First-principles data

The reaction Mn* + Cl* + HNMe2(g) → Mn(NMe2)* + HCl(g) at a top Mn atom (originally bonded to 5 Cl) on MnCl2(10-14) (1.58 nm² cell) was studied in r²SCAN+rVV10 (remark: not checked against measurements), where its reaction energy of the ligand's uptake equals 1.00 eV.
The etch step (*O)SiF3 + ClF3(g) → *OClF2 + SiF4(g) (ClF3 breaking the last Si-O back bond; once the site has reacted with 1 HF) on (0001) face of alpha-quartz SiO2 bearing 9.7 geminal silanols per square nanometer (periodic slab with a lateral area of 1.44 nm²) was studied in HSE06-D3(BJ)//r²SCAN+rVV10 with a ωB97M-V cluster correction (remark: not checked against measurements), where its adsorption energy before reaction (negative if bound) equals -0.31 eV, its reaction energy (from the separated reactants to the separated products) equals 0.38 eV and its reaction energy (from the separated reactants to the adsorbed products, before desorption) equals 0.02 eV.
Within DFT (PBEsol), vacancy-compensated N-doped ZrO2 in the antipolar Pbca phase (anion sites 3.12% N, O sites 1.56% vacant) (in-plane lattice fixed to that of the (111)-oriented polar phase under -2% biaxial strain, own lowest-energy orientation, Zr32O61N2 supercell) (remark: not checked against measurements) is found to have a shortest edge of the pseudocubic cell of 5.005 Å, a middle edge of the pseudocubic cell of 5.054 Å and a longest edge of the pseudocubic cell of 5.206 Å.
CH3CH(CH3)OH(ads) → CH3CH(CH3)O(ads) + H(ads) on Ir(111) at a Cl precoverage of 7.8 nm⁻² (simulation cell of 1.03 nm² in the surface plane) was studied in harmonic transition-state theory on RPBE//rev-vdW-DF2 (remark: the layer rearranges into a higher form than its reference, and a lower one may exist; the barrier may be too high, as the path starts above the reactants' lowest state; the search may have missed a lower arrangement of the layer; may be too fast, as any rise to the separated fragments isn't counted; the reactant is unbound in this method, so this means little), where its log10 of the forward rate constant in s⁻¹ (200 °C) equals -1.2, its log10 of the forward rate constant in s⁻¹ (300 °C) equals 1.3 and its log10 of the forward rate constant in s⁻¹ (400 °C) equals 3.0.
Within DD-PBE0 on HSE06 geometries, the Si-vacancy pair (Si(Ga)–V(As)) in GaAs (gallium arsenide) (charge +1, spin 1/2, about Cs symmetry, nucleus: As with 4 Ga at 2.44 to 2.50 Å, 6.13 Å from the atom with the most spin, mean of 2 alike) (remark: this charge is never the stable one) is found to have a quadrupole coupling eQVzz/h of ⁷⁵As of 28.2 MHz and a net spin on the atom (in its Voronoi cell) of 0.031 electrons.
the protolytic ligand substitution of ReF6(g) with (CH3)3CNH2(g) that produces Re((CH3)3CNH)F5(g) and releases HF(g) was studied in r²SCAN-D4//ωB97X-D3(BJ) (remark: the same calculation in ωB97M-V missed its lab check on transition metals' reaction enthalpies; strong spin-orbit coupling is left out), where its reaction enthalpy at 298 K equals -46.3 kJ/mol.
Within RPBE//rev-vdW-DF2, CHCHNCH* dissociation to CHCHN* + CH* on NiAl(100)-Al (remark: not checked against measurements) is found to have a reaction energy (each species adsorbed separately) of -1.22 eV.
Within LAK ΔSCF on r²SCAN geometries, an O atom (of a hydroxyl; neighbours Zn at 1.97 Å (which has 3 O), In at 2.13 Å (6 O), In at 2.36 Å (6 O); H at 1.048 Å; 1.05 Å from the defect) at interstitial H (charge -1; as a hydroxyl; nearest metals Zn at 2.4 Å, In at 2.6 Å, In at 2.6 Å, In at 2.7 Å and In at 2.9 Å) in In-Zn-O in the amorphous phase (In:Zn at. ratio 5:1) (remark: a learned potential made the glass; metals trap two of the electrons, and in HSE06 such forms are almost never as stable as charge +1; includes a lasting rearrangement of the glass; without the cell's charged background, about 0.2 eV higher per unit of positive charge) is found to have a core-level O 1s binding-energy shift (relative to its element's mean in the defect-free film) of 0.47 eV.
Within rev-vdW-DF2, SiH3N(CH3)2* → N(CH3)2* + SiH3* on C54-TiSi2(111) (Si-terminated) with 5.9 I/nm² preadsorbed (simulation cell of 1.36 nm² in the surface plane) (remark: this method missed its lab check on clean surfaces' barriers; an adsorbed state may be short-lived; the layer has a lower arrangement that the search missed; the surface itself rearranges) is found to have an activation barrier from the adsorbed reactant of 0.53 eV.
Within LAK ΔSCF on r²SCAN geometries, an O atom (neighbours Ga at 1.91 Å (which has 4 O), Zn at 1.94 Å (4 O), Zn at 1.99 Å (3 O), Zn at 2.04 Å (4 O); 2.54 Å from the defect) at interstitial H (charge -1; as H on metal; nearest metals Zn at 1.7 Å, Zn at 1.7 Å, Zn at 2.6 Å, Ga at 2.7 Å and Zn at 2.7 Å) in Ga-Zn-O in the amorphous phase (Ga:Zn at. ratio 1:2) (remark: not checked against measurements; a learned potential made the glass; usually not the lowest form at this charge; without the cell's charged background, about 0.2 eV higher per unit of positive charge) is found to have a core-level O 1s binding-energy shift (relative to its element's mean in the defect-free film) of -0.21 eV.
The reaction SiH3(NiPr2) → SiH3* + NiPr2* (dissociative adsorption) on bare GaN(10-10) (periodic cell with a 0.99 nm² cross section) was studied in r²SCAN+rVV10, where its zero-point correction to the adsorption energy before reaction equals 0.01 eV.
Within HSE06 on r²SCAN geometries, an O atom (bonded to 1 In and 2 Ga; 2.22 Å from the defect) at an O vacancy holding one H (charge -1; as H on metal; the missing O was bonded to 2 In and 2 Ga; nearest metals In at 1.8 Å, Ga at 2.0 Å, In at 2.1 Å, Ga at 2.5 Å and Ga at 3.7 Å) in amorphous In-Ga oxide (In:Ga = 1:2) (remark: such values missed their lab check; a learned potential made the glass; metals trap two of the electrons, and in HSE06 such forms are almost never as stable as charge +1) is found to have a quadrupole coupling C_Q of ¹⁷O of 5.45 MHz.